We ran r2SCAN meta-GGA on an O atom (bonded to 1 In, 1 Ga and 2 Zn; 3.09 Å from the defect) at an O vacancy holding one H (charge -1; as H on metal; the missing O was bonded to 2 In and 1 Ga; nearest metals Ga at 1.6 Å, In at 1.6 Å, In at 2.8 Å, Ga at 3.2 Å and Zn at 3.5 Å) in amorphous indium gallium zinc oxide with an atomic ratio of In:Ga:Zn = 2:1:2 (remark: not checked against measurements; a learned potential made the glass; it may ionize in a larger cell; metals trap two of the electrons, and in HSE06 such forms are almost never as stable as charge +1; without the cell's charged background, about 0.2 eV higher per unit of positive charge; with the core hole its sign may differ) and found that its initial-state chemical shift of the O 1s binding energy from its mean in the defect-free film is 0.36 eV and its change in the atom's initial-state O 1s binding energy on introducing the defect is -0.12 eV.